Calculated properties

Calculations on the gas-phase protolysis MoF5 + HN(CH3)2 → Mo(N(CH3)2)F4 + HF with ωB97M-V//ωB97X-D3(BJ) (remark: this method missed its lab check on activation energies) yield an activation enthalpy ΔH‡ at 298 K for the doublet pathway from isolated reactants of -14.7 kJ/mol.
Calculations on the gas-phase abstraction Ru(cymene)(chd) + CH3 → Ru(cyclo[C(C(CH3)2)CHCHC(CH3)CHCH])(chd) + CH4 (chd: 1,3-cyclohexadiene, cymene: p-cymene) with PW6B95-D3(BJ)//ωB97X-D3(BJ) (remark: the same calculation in ωB97M-V missed its lab check on activation energies) yield an activation enthalpy ΔH‡ at 298 K for the doublet pathway from isolated reactants of 19.3 kJ/mol.
With r²SCAN-D4//ωB97X-D3(BJ), we obtain for the gas-phase protolysis TaHCl4 + H2 → TaH2Cl3 + HCl (remark: the same calculation in ωB97M-V missed its lab check on activation energies; the saddle lies below the separated products) an activation enthalpy at 298 K relative to the separated reactants on the singlet surface of 133.3 kJ/mol.
With PW6B95-D3(BJ)//ωB97X-D3(BJ), we obtain for Hf(OH)3F + H2O → Hf(OH)4 + HF (gas-phase protonolysis) (remark: the same calculation in ωB97M-V missed its lab check on activation energies; the saddle lies below the separated products) an activation enthalpy at 298 K relative to the separated reactants on the singlet surface of 16.0 kJ/mol.
With PW6B95-D3(BJ)//ωB97X-D3(BJ), we obtain for the gas-phase oxidative addition CuCp + CH3OH → CuH(CH3O)Cp (remark: the same calculation in ωB97M-V missed its lab check on activation energies) an activation enthalpy at 298 K relative to the separated reactants on the singlet surface of 83.9 kJ/mol.
With ωB97M-V//ωB97X-D3(BJ), we obtain for BCl2CH3 + HCl → BCl3 + CH4 (gas-phase protonolysis) (remark: this method missed its lab check on activation energies) an activation enthalpy at 298 K relative to the separated reactants on the singlet surface of 129.0 kJ/mol.
With ωB97M-V//ωB97X-D3(BJ), we obtain for the gas-phase protolysis TaH3Cp2 + HBr → TaH2Cp2Br + H2 (remark: this method missed its lab check on activation energies) an activation enthalpy at 298 K relative to the separated reactants on the singlet surface of 50.2 kJ/mol.
With r²SCAN-D4//ωB97X-D3(BJ), we obtain for BCl(NH2)2 + NH3 → B(NH2)3 + HCl (gas-phase protonolysis) (remark: the same calculation in ωB97M-V missed its lab check on activation energies) an activation enthalpy at 298 K relative to the separated reactants on the singlet surface of 35.2 kJ/mol.
With PBE0-D3(BJ)//ωB97X-D3(BJ), we obtain for WBr5 + CH3CH2OH → W(CH3CH2O)Br4 + HBr (gas-phase protonolysis) (remark: the same calculation in ωB97M-V missed its lab check on activation energies; strong spin-orbit coupling is left out) an activation enthalpy ΔH‡ at 298 K for the doublet pathway from isolated reactants of -11.8 kJ/mol.
Calculations on the metathesis reaction SiH2Br2 + AlH3 → SiH3Br + AlH2Br in the gas phase with ωB97M-V//ωB97X-D3(BJ) (remark: not checked against measurements) yield an activation enthalpy at 298 K relative to the separated reactants on the singlet surface of 0.5 kJ/mol.
With PW6B95-D3(BJ)//ωB97X-D3(BJ), we obtain for the gas-phase protolysis NbCl2F3 + HCl → NbCl3F2 + HF (remark: the same calculation in ωB97M-V missed its lab check on activation energies) an activation enthalpy at 298 K relative to the separated reactants on the singlet surface of 24.7 kJ/mol.
With r²SCAN-D4//ωB97X-D3(BJ), we obtain for the gas-phase protolysis AlH(CH3)2 + H2 → AlH2(CH3) + CH4 (remark: the same calculation in ωB97M-V missed its lab check on activation energies) an activation enthalpy at 298 K relative to the separated reactants on the singlet surface of 89.3 kJ/mol.
Calculations on the gas-phase abstraction Ru(Me-amd)2(CO)2 + CH3 → Ru(CH3NC(CH2)NCH3)(Me-amd)(CO)2 + CH4 (Me-amd: N,N'-dimethylacetamidinate) with r²SCAN-D4//ωB97X-D3(BJ) (remark: the same calculation in ωB97M-V missed its lab check on activation energies) yield an activation enthalpy ΔH‡ at 298 K for the doublet pathway from isolated reactants of 23.5 kJ/mol.
With ωB97M-V//ωB97X-D3(BJ), we obtain for the gas-phase protolysis Ta(N(CH3)2)5 + N2H4 → Ta(N(CH3)2)4(NH2NH) + HN(CH3)2 (remark: this method missed its lab check on activation energies) an activation enthalpy at 298 K relative to the separated reactants on the singlet surface of 17.6 kJ/mol.
Calculations on the gas-phase abstraction by NH2 from Cu(iPr-amd), giving Cu(CH3CH(CH3)NC(CH2)NCH(CH3)CH3) and NH3 (iPr-amd: N,N'-diisopropylacetamidinate) with ωB97M-V//ωB97X-D3(BJ) (remark: this method missed its lab check on activation energies) yield an activation enthalpy ΔH‡ at 298 K for the doublet pathway from isolated reactants of -4.3 kJ/mol.
Calculations on the gas-phase protolysis SiH2(OCH3)2 + H2 → SiH3OCH3 + CH3OH with PW6B95-D3(BJ)//ωB97X-D3(BJ) (remark: the same calculation in ωB97M-V missed its lab check on activation energies) yield an activation enthalpy at 298 K relative to the separated reactants on the singlet surface of 212.0 kJ/mol.
Calculations on the homogeneous gas reaction RhH(CO)4 + CF3 → Rh(CO)4 + CHF3 (abstraction route) with r²SCAN-D4//ωB97X-D3(BJ) (remark: the same calculation in ωB97M-V missed its lab check on activation energies) yield an activation enthalpy ΔH‡ at 298 K for the doublet pathway from isolated reactants of -8.3 kJ/mol.
With ωB97M-V//ωB97X-D3(BJ), we obtain for the gas-phase oxidative addition TaHCp2 + CH4 → TaH2(CH3)Cp2 (remark: this method missed its lab check on activation energies; strong spin-orbit coupling is left out) an activation enthalpy at 298 K relative to the separated reactants on the singlet surface of 32.9 kJ/mol.
Calculations on the metathesis reaction SiH2I2 + SnCl4 → SiHClI2 + SnHCl3 in the gas phase with CCSD(T)//ωB97X-D3(BJ) (remark: not checked against measurements; its basis overbinds saddles with such heavy atoms, so the barrier is probably too low) yield an activation enthalpy at 298 K relative to the separated reactants on the singlet surface of 123.5 kJ/mol.
With ωB97M-V//ωB97X-D3(BJ), we obtain for TiBr4 + CH3SH → Ti(CH3S)Br3 + HBr (gas-phase protonolysis) (remark: this method missed its lab check on activation energies) an activation enthalpy at 298 K relative to the separated reactants on the singlet surface of 78.7 kJ/mol.
With ωB97M-V//ωB97X-D3(BJ), we obtain for the gas-phase reaction Hf(MeCp)2(CH3)2 + Si(OH)(NH2)3 → Hf(OSi(NH2)3)(MeCp)2(CH3) + CH4 (second reactant: a molecular model of a silanol on nitride; surface modeled: silicon nitride) (remark: not checked against measurements) an activation enthalpy at 298 K relative to the separated reactants on the singlet surface of 8.5 kJ/mol.
Calculations on the gas-phase ligand exchange WH2Cl3 + SiH4 → WH3Cl2 + SiH3Cl with r²SCAN-D4//ωB97X-D3(BJ) (remark: not checked against measurements; a structure keeps a stray imaginary mode; strong spin-orbit coupling is left out) yield an activation enthalpy ΔH‡ at 298 K for the doublet pathway from isolated reactants of 52.3 kJ/mol.
With PBE0-D3(BJ)//ωB97X-D3(BJ), we obtain for the gas-phase silylation Ni(tmeda)Cl2 + SiH4 → Ni(tmeda)(SiH3)Cl + HCl (tmeda: tetramethylethylenediamine) (remark: not checked against measurements; the saddle lies below the separated products) a TS enthalpy relative to isolated reactants (triplet surface, T = 298 K) of 129.6 kJ/mol.
Calculations on Ta(CH3)3Cl2 + HCOOH → Ta(HCOO)(CH3)3Cl + HCl (gas-phase protonolysis) with PW6B95-D3(BJ)//ωB97X-D3(BJ) (remark: the same calculation in ωB97M-V missed its lab check on activation energies; the saddle lies below the separated products) yield an activation enthalpy at 298 K relative to the separated reactants on the singlet surface of 2.1 kJ/mol.